Crystal	System	Method	Shortest bond from adsorbate H to surface S [Å]
atomic H adsorbed on a free monolayer of MoS2	coverage 0.72 per nm²	r2SCAN+rVV10	1.39